Calculations on the (0001) surface plane of α-Ga2O3 (11.2 Å film) with HSE06@PBE yield a conduction band minimum below the vacuum level of 3.7 eV. When Ga2O3 (C2/m) is measured, the electron affinity is 4 eV (approximate).
Calculations on a freestanding sheet of Sn2Pt2S7Se (space group Cm, no. 8) (2 layers) with PBE+D3(BJ) (remark: doubtful) yield a conduction band minimum below the vacuum level of 5.0 eV.
Calculations on a freestanding sheet of SnPtS3Se (space group Pm, no. 6) (1 layer) with LDA (remark: doubtful) yield a conduction band minimum below the vacuum level of 5.2 eV.
Calculations on a freestanding sheet of MoSSe with HSE06 yield a conduction band minimum below the vacuum level of 4.0 eV.
With r2SCAN+rVV10, we obtain for a freestanding sheet of PbO (space group P4/nmm, no. 129) (2 layers) a conduction band minimum below the vacuum level of 2.2 eV.
With PBE+D3, we obtain for a freestanding sheet of P-AuBr (4 layers) a conduction band minimum below the vacuum level of 3.3 eV.
Calculations on a freestanding sheet of GeBiSbTe4 with PBE (remark: doubtful) yield a conduction band minimum below the vacuum level of 4.7 eV.
With LDA, we obtain for the (100) surface plane of ordered Ge0.5Si0.5O2 (space group Pmn21, no. 31) (7.0 Å film) a conduction band minimum below the vacuum level of 6.3 eV.
With PBEsol, we obtain for the (101) surface plane of ordered Sr0.5Ca0.5F2 (space group P4/mmm, no. 123) (12.9 Å film) a conduction band minimum below the vacuum level of 1.3 eV.
Calculations on the (100) surface plane of NaAlGe (space group P4/nmm, no. 129) (4.2 Å film) with MS2 yield a conduction band minimum below the vacuum level of 2.9 eV.
Calculations on the (11-20) surface plane of In2GaSb3 (space group P3m1, no. 156) (4.5 Å film) with PBEsol yield a conduction band minimum below the vacuum level of 3.8 eV.
With r2SCAN+rVV10, we obtain for a freestanding sheet of HfZr2SnS8 (space group Cm, no. 8) (1 layer) a conduction band minimum below the vacuum level of 5.6 eV.